Calculated properties

amorphous In-Ga-Zn oxide (In:Ga:Zn = 1:4:1), O atom (bonded to 1 In, 2 Ga and 1 Zn; 3.31 Å from the defect) at an O vacancy (charge 0; the missing O was bonded to 1 In, 1 Ga and 1 Zn; nearest metals Ga at 1.5 Å, In at 1.8 Å, Zn at 2.5 Å, Ga at 3.3 Å and Ga at 3.5 Å)
functional: LAK on r2SCAN geometries
remark: such values missed their lab check; a learned potential made the glass
¹⁷O QCC (C_Q): 1.63 MHz

ferroelectric orthorhombic (Pca2_1) Hf0.5Zr0.5O2(111) sandwiched between short-circuited Rh(111) electrodes, 6 cation planes thick, ordered alloy, fcc Rh strained to fit the film, abrupt single-domain model, polarization counted from cubic fluorite, with 1/2 N added for each outermost cation at its top interface, polarized toward the top interface
functional: RPBE on r2SCAN+rVV10 geometries
remark: not checked against measurements; includes any change in the interface's reconstruction
formation energy with respect to the stoichiometric interface and N2 at 0 K, without corrections: 0.33 eV per N added

MgO(100) after 8.5 per nm² O-to-2 F replacements on the bare surface, recoil ejection of MgF4 from the surface, kick along the outward normal to the group MgF4 as a whole with ligands that it shared with its neighbours, which has 1 Mg-O and 6 F-Mg bonds to the surface and whose Mg is outermost, 1.41 nm² cell at 0 K, one trajectory after a recoil of 11.25 eV
functional: r2SCAN molecular dynamics
angle between the MgF2 velocity and the surface normal at the moment of escape: 15 deg
lateral center-of-mass kinetic energy of MgF2 upon detachment from the surface: 0.03 eV
internal kinetic energy of MgF2 at the moment of escape: 0.20 eV
slab kinetic energy as MgF2 clears the surface: 2.00 eV
largest slab-atom displacement at the moment the ejected MgF2 comes clear: 4.02 angstrom

interstitially incorporated H close to where an amorphous Al2O3 film meets bixbyite-phase In2O3(001), depth of 1.2 Å in amorphous Al2O3 from interface 1, 1 O neighbor(s) in charge state +1, 2 In neighbor(s) in charge state -1
functional: HSE06
remark: one site in one model
net spin magnetic moment in charge state 0: 1 Bohr magnetons
IAO-based partial atomic charge on H at total charge 0: 0.04 e
Hirshfeld spin population of the most spin-polarized atom, H, charge state 0: 0.41 Bohr magnetons

single-layer MoS2 with an amorphous HfO2 overlayer, Hf atom (bonded to 7 O at 2.01 to 2.73 Å; 2.5 Å from the defect's centre; 5.3 Å into the amorphous HfO2 from the interface) at an O vacancy (charge +2; 5.1 Å into the amorphous HfO2 from the interface) in a stack
functional: r2SCAN ΔSCF on HSE06+D3(BJ) geometries
remark: atoms' shifts narrowly missed their lab check; one small model of the interface; includes a wider rearrangement of the stack; the frozen core made Hf's shifts 21% too large in test molecules
Hf 4f CLS vs. the same atom with the defect absent: 0.61 eV

solid Cu4(C3H9O3P)4(O2CCF3)4 (C3H9O3P has SMILES COP(OC)OC), molecular crystal, space group P-1, 2 formula units per primitive cell, an ordered model of a disordered crystal
functional: r2SCAN+rVV10//rev-vdW-DF2
remark: the same calculation in rev-vdW-DF2 missed its lab check on differences between like compounds; melting and decomposition are ignored
common logarithm of the equilibrium vapor pressure in Pa at 225 °C: 0.8

subsurface interstitial B under the Mo/Si-terminated tetragonal MoSi2(110) surface, 1.9 B atoms/nm², most stable site up to 2.15 Å deep
functional: rev-vdW-DF2
remark: metastable, as a structure with a displaced host atom lies lower
vertical offset of B above the highest atoms of the clean substrate: -0.96 angstrom
nearest B–Si separation: 2.02 angstrom
nearest B–Mo separation: 2.34 angstrom
B Bader charge: -1.53 e

amorphous In-Ga-Zn oxide (In:Ga:Zn = 3:1:1), O atom (bonded to 3 Ga at 1.85 to 1.99 Å), defect-free, quenched sample 7
functional: HSE06 on r2SCAN geometries
remark: such values missed their lab check; a learned potential made the glass
¹⁷O QCC (C_Q): 5.26 MHz

amorphous phase of In-Ga-Zn-O with 1:1:4 cation stoichiometry, O atom (bonded to 1 Ga and 3 Zn; to 1 Ga and 2 Zn without the defect; 3.11 Å from the defect) at an O vacancy holding one H (charge +1; as H on metal; the missing O was bonded to 1 In and 2 Zn; nearest metals Zn at 1.7 Å, Zn at 1.7 Å, Zn at 2.8 Å, In at 3.0 Å and In at 3.3 Å)
functional: LAK on r2SCAN geometries
remark: such values missed their lab check; a learned potential made the glass; includes a lasting rearrangement of the glass; the sign means little, as η is near 1
¹⁷O QCC (C_Q): 2.11 MHz

Si, complex formed by the vanadium interstitial and a gold substitutional, charge 0, spin 1, about C3v symmetry, nucleus: Si with 4 Si at 2.32 to 2.42 Å and 1 V at 2.51 Å, 2.51 Å from the atom with the most spin, mean of 3 alike
functional: HSE06
remark: the isotropic part lacks core polarization
isotropic hyperfine interaction with the ²⁹Si nucleus: 32.2 MHz
²⁹Si anisotropic hyperfine parameter b (with A∥ = a + 2b): 2.13 MHz

P21/c monoclinic phase of HfO2 with Mg dopants on 6.25% of cation sites and W co-dopants on 6.25%, zero external stress, random alloy modelled by one Hf28Mg2W2O64 SQS
functional: PBEsol
remark: not checked against measurements
computed band gap (counting any defect levels): 2.43 eV

MoP (molybdenum phosphide) (P-6m2), vacancy-mediated indium diffusion, on the Mo sublattice, in a pair with one Mo vacancy
functional: RPBE on r2SCAN geometries
remark: the same calculation in r2SCAN missed its lab check; a structure wasn't relaxed in its final electronic state; a saddle isn't fully relaxed
activation energy of diffusion at a fixed vacancy concentration: 3.39 eV

EtCp* → cyclo[C(CH2CH2)CHCHCHCH]* + H* on Ir(100)
functional: harmonic transition-state theory on rev-vdW-DF2
remark: this method missed its lab check on barriers
log10(k1/s⁻¹), forward step, T = 200 °C: 8.6
log10(k1/s⁻¹), forward step, T = 300 °C: 9.1
log10(k1/s⁻¹), forward step, T = 400 °C: 9.6
log10 kb (s⁻¹ per site, unit coverages) at 300 °C: 4.9

AlN (aluminum nitride), aluminum self-interstitial, spin magnetic moments of 0 and 1 μB in charge states +3 and +2, respectively, metastable in charge state +2
functional: DD-r2SCAN
remark: one charge is never the lowest (negative U); such values missed their lab check
vertical photoionization energy for electron emission from charge state +2: 4.21 eV
vertical optical emission energy, defect to valence band, charge +2 before capture: 2.44 eV

hydroxylated (-111) surface of monoclinic ZrO2 with 4.5 bridging OH groups per nm², Hf atom (in C4H13HfN2O; bonded to 2 N and O, and to 2 O of the surface) of the adsorbed product of the step O-Hf(NMe2)3* + H2O → O-Hf(NMe2)2(OH)* + HNMe2 (earlier: Hf(NMe2)4 binds at O-H and loses NMe2 as HNMe2), surface coverage 0.75 nm⁻²
functional: HSE06 ΔSCF on r2SCAN+rVV10 geometries
remark: its lab check passed, but had no case like this; its calibration, in a metal, may not carry over; the product may have lower forms; less sure for a transition metal in a compound
Hf 4f7/2 core ionization energy (relative to the vacuum level of the surface with no adsorbate, calibrated using one experimental peak): 20.34 eV

4H-SiC (P63mc), Ge on Si's site next to O on C's site, in its lowest form at each charge
functional: r2SCAN
remark: not checked against measurements
P_min (q = +1, EF at VBM), lowest principal value of the elastic dipole tensor Pij (P > 0 for expansion): -1.4 eV
median eigenvalue of Pij for q = +1 and EF = Ev (positive = lattice expansion): 3.2 eV
P1 in the +1 charge state for EF = Ev (elastic dipole principal values ordered P1 ≥ P2 ≥ P3, positive for dilatation of the crystal): 14.5 eV

bare (110)-oriented RuAl surface, ordered monolayer of the thiol C11H24OS (R-SH → RS* + ½ H2, R = 11-hydroxyundecyl), 3.19 × 10¹⁴ molecules/cm², 2 per cell
functional: rev-vdW-DF2
remark: this kind of calculation missed its lab check; r2SCAN+rVV10's magnetism here may be an artefact; such changes were mostly too negative
work function difference (coated minus uncoated): -1.14 eV

amorphous In-Ga oxide (In:Ga = 3:1), O atom (bonded to 3 In and 1 Ga; 3.09 Å from the defect) at an O vacancy (charge 0; the missing O was bonded to 2 In and 2 Ga; nearest metals Ga at 1.7 Å, In at 2.3 Å, Ga at 2.4 Å, In at 2.5 Å and Ga at 3.5 Å)
functional: LAK on r2SCAN geometries
remark: such values missed their lab check; a learned potential made the glass; the structure isn't a minimum in HSE06; it may ionize in a larger cell
¹⁷O QCC (C_Q): 2.78 MHz

bixbyite In2O3 (Ia-3), Zr on In's site next to interstitial F, charge +1, spin 1/2, on the In site with 6 O at a mean 2.19 Å, about C1 symmetry, nucleus: O with 2 In at 2.13 to 2.33 Å, 1 Zr at 2.14 Å and 1 F at 2.23 Å, with the most spin
functional: PBEsol on HSE06 geometries
remark: a lower, rearranged state exists
¹⁷O isotropic hyperfine coupling constant: -30.0 MHz
¹⁷O dipolar hyperfine coupling T (A∥ = a_iso + 2T): -94.8 MHz
electric quadrupole interaction constant eQV_zz/h of O-17: -8.07 MHz
integrated spin magnetization in the atom's Voronoi volume: 0.629 electrons

gas-phase abstraction SiH(N(CH3)2)3 + OH → SiH(N(CH2)(CH3))(N(CH3)2)2 + H2O
functional: ωB97X-D3(BJ)
ΔSr(T = 298 K, P = 1 bar): 18.1 J/(mol K)
ZPE contribution to the enthalpy of reaction: -2.0 kJ mol⁻¹

aqueous conversion of [Ag(C2H4NO2)2]⁻ (distorted T-shaped, singlet, ligand bound by 2 amine N and 1 carboxyl O) to [Ag(C2H4NO2)2]⁻ (seesaw, singlet, ligand bound by 2 amine N and 2 carboxyl O), ligand, in any protonation state: glycinate
functional: PBE0-D3(BJ)/SMD//B3LYP-D4 with no outer waters
remark: not checked against measurements
standard Gibbs free energy change at 25 °C: 1.9 kJ mol⁻¹

amorphous phase of In-Ga-Zn-O with 1:3:2 cation stoichiometry, Ga atom (neighbours O at 1.82, 1.85 and 1.85 Å; H at 1.67 Å; nearest metal Ga at 2.98 Å; 1.67 Å from the defect) at an O vacancy holding one H (charge +1; as H on metal; the missing O was bonded to 3 Ga; nearest metals Ga at 1.8 Å, Ga at 1.8 Å, Ga at 3.3 Å, Ga at 3.4 Å and Ga at 3.4 Å)
functional: LAK ΔSCF on r2SCAN geometries
remark: not checked against measurements; a learned potential made the glass; without the cell's charged background, about 0.2 eV higher per unit of positive charge
Ga 2p core-level binding energy shift relative to the Ga average in the defect-free film: 0.63 eV

β-Si3N4 (P6_3/m), strontium at the silicon position, charge state -2, Sr relaxed off-center, resembling an interstitial–vacancy pair
functional: PBEsol
remark: its small supercell probably lowers the symmetry
distance r(Sr–N) to the nearest N (counting atoms neighbouring Sr or its initial position): 2.34 angstrom
k_stretch(Sr–N) for the N closest to Sr among those adjacent to it or to its initial site: 5.8 eV/Å²
Sr–N distance for the 2nd to 3rd nearest N atoms among the neighbors of Sr and of its initial site: 2.46 angstrom
Sr–N stretching force constant for the 2nd to 3rd nearest N atoms among the neighbors of Sr and of its initial site: 2.9 eV/Å²
distance r(Sr–N) to the 4th nearest N (counting atoms neighbouring Sr or its site before relaxation): 2.51 angstrom
radial force constant for the 4th shortest Sr–N contact (counting N atoms neighbouring Sr or its unrelaxed site): 2.7 eV/Å²

Cl diffusion along the coincidence interface of Rh(111) with two sheets of graphene, 13:16 surface unit cell match, twist angle 13.9°, graphene strain -1.6% and -1.6%
functional: r2SCAN+rVV10
remark: the same calculation in r2SCAN missed its lab check; an idealized interface
energy of substitutional Cl above the most favourable Cl configuration there: 0.00 eV
relative energy of the substitutional Cl–vacancy pair on Rh sites, referenced to the most stable Cl state there: 0.52 eV
energy of the Cl interstitial/interstitialcy relative to the lowest-energy Cl configuration there: 0.00 eV